Calculated properties

* Mo$_{3}$Al$_{4}$ (I4/mmm): PBEsol+DMFT largest lasting moment of a d shell in the paramagnet 0.352 μB, largest instantaneous moment of a d shell 1.799 μB, mass enhancement of the quasiparticles 1.172
* TiV$_{3}$Sn$_{2}$Ge$_{2}$ (P3m1): PBEsol+DMFT largest lasting moment of a d shell in the paramagnet 0.534 μB, largest instantaneous moment of a d shell 2.038 μB, mass enhancement of the quasiparticles 1.461
* ScTi$_{2}$Cr$_{3}$ (P4/mmm), +1.2% biaxial strain in the (001) plane: PBEsol+DMFT largest lasting moment of a d shell in the paramagnet 2.707 μB, largest instantaneous moment of a d shell 3.156 μB
* VPd5Te (P4/mmm), +1.5% uniaxial strain along [001]: PBEsol+DMFT largest lasting moment of a d shell in the paramagnet 2.103 μB, largest instantaneous moment of a d shell 2.632 μB
* Fe$_{3}$Co$_{2}$Pt$_{6}$Ni (Amm2), at 4.5 GPa: PBEsol+DMFT largest lasting moment of a d shell in the paramagnet 2.584 μB, largest instantaneous moment of a d shell 2.818 μB
* RuAsS (P21): PBEsol+DMFT largest lasting moment of a d shell in the paramagnet 0.000 μB, largest instantaneous moment of a d shell 1.413 μB
* NbV$_{2}$Sb (Cmcm): PBEsol+DMFT largest lasting moment of a d shell in the paramagnet 0.363 μB, largest instantaneous moment of a d shell 1.935 μB, mass enhancement of the quasiparticles 1.386
* Rb$_{2}$CuAuCl$_{2}$Br$_{4}$ (I4/mmm): PBEsol+DMFT largest lasting moment of a d shell in the paramagnet 0.002 μB, largest instantaneous moment of a d shell 0.258 μB
* NbIr$_{2}$Al (Fm$\bar{3}$m): PBEsol+DMFT largest lasting moment of a d shell in the paramagnet 0.177 μB, largest instantaneous moment of a d shell 1.672 μB, mass enhancement of the quasiparticles 1.045
* MnAu$_{2}$Ga (Fm$\bar{3}$m), on the lattice of MnRh2Ga: PBEsol+DMFT largest lasting moment of a d shell in the paramagnet 3.411 μB, largest instantaneous moment of a d shell 3.561 μB
* Pd$_{3}$In (Fm$\bar{3}$m), on the lattice of Pd3Al: PBEsol+DMFT largest lasting moment of a d shell in the paramagnet 0.010 μB, largest instantaneous moment of a d shell 0.674 μB, mass enhancement of the quasiparticles 1.030
* MnPd5P (P4/mmm): PBEsol+DMFT largest lasting moment of a d shell in the paramagnet 4.173 μB, largest instantaneous moment of a d shell 4.243 μB
* MnFe5Ga4 (P4/mmm): PBEsol+DMFT largest lasting moment of a d shell in the paramagnet 2.158 μB, largest instantaneous moment of a d shell 2.727 μB
* Co$_{6}$TiSi$_{4}$ (P$\bar{6}$m2), at 8 GPa: PBEsol+DMFT largest lasting moment of a d shell in the paramagnet 0.154 μB, largest instantaneous moment of a d shell 1.601 μB, mass enhancement of the quasiparticles 1.364
* Ti2Pt3 (Cmcm): PBEsol+DMFT largest lasting moment of a d shell in the paramagnet 0.075 μB, largest instantaneous moment of a d shell 1.561 μB, mass enhancement of the quasiparticles 1.104
* HfTi$_{2}$Cr$_{2}$N$_{5}$ (R3m), R3m order with 20% unlike pairs: PBEsol+DMFT largest lasting moment of a d shell in the paramagnet 2.381 μB, largest instantaneous moment of a d shell 2.740 μB
* V$_{3}$Re$_{4}$Si (Pmmm): PBEsol+DMFT largest lasting moment of a d shell in the paramagnet 0.094 μB, largest instantaneous moment of a d shell 1.734 μB, mass enhancement of the quasiparticles 1.056
* Mn$_{3}$Si (P6$_{3}$/mmc): PBEsol+DMFT (remark: not the ground state) largest lasting moment of a d shell in the paramagnet 1.157 μB, largest instantaneous moment of a d shell 2.249 μB, mass enhancement of the quasiparticles 2.607
* ordered MoS$_{0.25}$Se$_{1.5}$Te$_{0.25}$ (Cm): PBEsol+DMFT largest lasting moment of a d shell in the paramagnet 0.000 μB, largest instantaneous moment of a d shell 1.760 μB
* Fe$_{2}$B (I4/mcm), +2.4% biaxial strain in the (001) plane, other dimensions held: PBEsol+DMFT largest lasting moment of a d shell in the paramagnet 1.018 μB, largest instantaneous moment of a d shell 2.008 μB, mass enhancement of the quasiparticles 2.383
* Co$_{3}$CuSe$_{4}$S$_{4}$ (C2/m), +4.5% shear strain between [010] and [100]: PBEsol+DMFT largest lasting moment of a d shell in the paramagnet 0.202 μB, largest instantaneous moment of a d shell 1.369 μB, mass enhancement of the quasiparticles 1.182
* WIrCo$_{2}$ (Cmcm), +1.6% biaxial strain in the (010) plane: PBEsol+DMFT largest lasting moment of a d shell in the paramagnet 0.275 μB, largest instantaneous moment of a d shell 1.477 μB, mass enhancement of the quasiparticles 1.469
* Mg4RuZn3 (P4/mmm): PBEsol+DMFT largest lasting moment of a d shell in the paramagnet 0.116 μB, largest instantaneous moment of a d shell 1.282 μB, mass enhancement of the quasiparticles 1.119
* Mo$_{3}$GeSi$_{5}$ (I4mm), +2% biaxial strain in the (110) plane: PBEsol+DMFT largest lasting moment of a d shell in the paramagnet 0.059 μB, largest instantaneous moment of a d shell 1.693 μB, mass enhancement of the quasiparticles 1.058
* Co3Fe (Pmmn): PBEsol+DMFT largest lasting moment of a d shell in the paramagnet 1.446 μB, largest instantaneous moment of a d shell 2.242 μB, mass enhancement of the quasiparticles 2.233
* SrMnIrAs$_{2}$ (F222), +1.6% uniaxial strain along [001], other dimensions held: PBEsol+DMFT largest lasting moment of a d shell in the paramagnet 2.512 μB, largest instantaneous moment of a d shell 2.962 μB
* ZrNbCN (Pmma), -0.5% biaxial strain in the (001) plane: PBEsol+DMFT largest lasting moment of a d shell in the paramagnet 0.058 μB, largest instantaneous moment of a d shell 1.645 μB, mass enhancement of the quasiparticles 1.038
* Zr$_{2}$IrCo (R$\bar{3}$m): PBEsol+DMFT largest lasting moment of a d shell in the paramagnet 0.707 μB, largest instantaneous moment of a d shell 1.523 μB, mass enhancement of the quasiparticles 1.689
* BaPdF$_{5}$ (Immm), +0.5% biaxial strain in the (001) plane: PBEsol+DMFT largest lasting moment of a d shell in the paramagnet 0.877 μB, largest instantaneous moment of a d shell 1.158 μB
* W$_{2}$VSe$_{4}$Te$_{2}$ (P3m1), -3% biaxial strain in the (0001) plane, other dimensions held: PBEsol+DMFT largest lasting moment of a d shell in the paramagnet 0.909 μB, largest instantaneous moment of a d shell 2.098 μB, mass enhancement of the quasiparticles 1.673
* MnAl (P4/mmm), -1.5% uniaxial strain along [001]: PBEsol+DMFT largest lasting moment of a d shell in the paramagnet 2.219 μB, largest instantaneous moment of a d shell 2.734 μB
* NbMoAlC (P$\bar{3}$m1): PBEsol+DMFT largest lasting moment of a d shell in the paramagnet 0.048 μB, largest instantaneous moment of a d shell 1.739 μB, mass enhancement of the quasiparticles 1.088